Sr$_{3}$Zn$_{2}$ (space group Immm) by r2SCAN → strontium 4d density of states at the Fermi energy per eV per strontium atom 1.01, zinc 3d density of states at the Fermi energy per eV per zinc atom 0.005
CoIn6Bi2 (space group P-62m) by r2SCAN+rVV10 → formation energy from the elements 0.1 eV per atom
LaRhIr$_{2}$Ga$_{4}$ (space group R-3m) by r2SCAN → zz component of the La electric-field-gradient tensor in its principal axis system 1.45 ×10²¹ V/m², (V$_{xx}$ − V$_{yy}$)/V$_{zz}$ at the La site 0.00, modulus of the lanthanum nuclear quadrupole coupling e²Qq/h 7.24 MHz, maximum lanthanum nuclear quadrupole resonance (NQR) frequency 1.55 MHz, zz component of the Rh electric-field-gradient tensor in its principal axis system -1.68 ×10²¹ V/m², (V$_{xx}$ − V$_{yy}$)/V$_{zz}$ at the Rh site 0.00
Ca$_{4}$AsTe$_{2}$Cl (space group P2/m) by r2SCAN+rVV10 → energy offset between the first and second valence bands 0.00 eV
stannous sulfide (SnS) (space group P-1) by r2SCAN+rVV10 → ratio of bulk modulus to shear modulus 1.12, v$_{l}$ 3.01 km/s, transverse elastic wave velocity v$_{t}$ 1.92 km/s, Debye sound velocity v$_{D}$ 2.11 km/s, T$_{Debye}$ 216 K, κ$_{min}$ 0.45 W/m·K [measured: SnS (Pnma): longitudinal speed of sound 3715 m/s (ultrasonic pulse echo), transverse speed of sound 1701 m/s, or 1.701 km/s (ultrasonic pulse echo); SnS (orthorhombic, Pnma): Debye temperature 270 K (80 K)]
La$_{4}$Sb$_{2}$Te (space group I-42d) by r2SCAN+rVV10 → modulus of the antimony nuclear quadrupole coupling e²Qq/h 72.8 MHz, maximum antimony nuclear quadrupole resonance (NQR) frequency 21.4 MHz, zz component of the Te electric-field-gradient tensor in its principal axis system 8.11 ×10²¹ V/m², (V$_{xx}$ − V$_{yy}$)/V$_{zz}$ at the Te site 0.00
SnP2Se3S3 (space group R3) by r2SCAN+rVV10 → compression modulus 23 GPa
IrInGa$_{2}$ (space group Cmcm) by r2SCAN → σ$_{abs}$/V for a small spherical nanoparticle in water at λ = 400–700 nm 13 μm²/μm³, σ$_{abs}$/V for a small spherical nanoparticle in water at λ = 700–1350 nm 4.7 μm²/μm³
C$_{6}$H$_{2}$Cl$_{4}$ (space group P2$_{1}$/c) by r2SCAN+rVV10 → per-atom electron population of the occupied C(2p) states 2.9, per-atom electron population of the occupied H(1s) states 0.7, centre of gravity of the occupied H 1s states with respect to the top of the valence band -5.68 eV, per-atom electron population of the occupied Cl(3p) states 5.1, centre of gravity of the occupied Cl 3p states with respect to the top of the valence band -3.10 eV
K$_{2}$RuOF$_{4}$ (space group Pbam) by r2SCAN → m*$_{DOS}$ (electrons) 8.2 m0, effective DOS N$_{c}$ (T = 300 K) 5.9e+20 cm^-3, ΔE to next CB (same spin) 0.00 eV, hole DOS effective mass 32 m0, effective density of states at the valence band edge at room temperature 4.6e+21 cm^-3, separation of the two highest valence bands in the VBM spin channel 0.00 eV
Sc$_{4}$Ru$_{3}$Ga (space group R-3m) by r2SCAN → free-carrier plasma energy without interband screening 3.88 eV, minimum unscreened ħω_p over polarizations 3.80 eV, lowest plasmon energy 13.16 eV, negative of the ratio of the real to the imaginary part of the permittivity at 633 nm 0.11, solar absorptance of an opaque sample 43 %, fraction of daylight transmitted by a 10-nm-thick film 34 %
Ba$_{3}$SnO$_{4}$ (space group Pmn2$_{1}$) by r2SCAN → average partial charge on barium by Bader partitioning 1.51 e, average partial charge on tin by Bader partitioning 1.18 e, average partial charge on oxygen by Bader partitioning -1.43 e